Crystal, Symmetry, Theory, Result
Al5GaFe10, I422, r²SCAN, energy of formation -0.09 eV per atom
La3Pt4Zn7, C2/m, r²SCAN, absorption of a small sphere in water (400 to 700 nm) 20 μm²/μm³; absorption of a small sphere in water (700 to 1350 nm) 4.7 μm²/μm³
Pt2Rh3Fe4, C2/m, r²SCAN, mean Bader basin volume (Fe) 10.2 Å³; mean Bader basin volume (Rh) 15.6 Å³; mean Bader basin volume (Pt) 18.2 Å³
Al2Ag2GeO6, C2/m, r²SCAN, energy of formation -2.03 eV per atom
Y2Se2S, Immm, HSE, theoretical band gap 1.85 eV
Ta2CeCsO7, P4/mmm, r2SCAN+U, "electrons per atom (filled shells, Ta 5d) 2.4; band centre from the valence band top (filled shells, Ta 5d) -5.20 eV; electrons per atom (filled shells, O 2p) 4.9; band centre from the valence band top (filled shells, O 2p) -3.82 eV"
MnHfGe, I4/mmm, r²SCAN, colour CIELAB (L*) 72; colour CIELAB (a*) 4; colour CIELAB (b*) 0.00; colour CIELAB (C*) 4
Ca13Al14, C2/m, r²SCAN, states at the Fermi level per eV per atom of its element (Ca 3d) 0.41; states at the Fermi level per eV per atom of its element (Al 3p) 0.49
BiAs, Fm-3m, r2SCAN+rVV10, reflectance (450 nm) 94 %; reflectance (550 nm) 94 %; reflectance (633 nm) 93 %; reflectance (650 nm) 93 %
Al3YLa12, P4/mmm, r²SCAN, interband ε2 (3 eV) 8.4; interband ε2 (5 eV) 5.5
SnCrSr2O6, C2/m, r2SCAN+U shifted to the HSE06 gap, refractive index at 589 nm (nearly perpendicular to the bc plane) 2.07; refractive index at 589 nm (along b) 2.29; refractive index at 589 nm (at 6° from c) 2.32
ThPaSbN2, I4mm, r2SCAN shifted to the HSE06 gap, refractive index at 589 nm (across c) 4.05; refractive index at 589 nm (along c) 4.40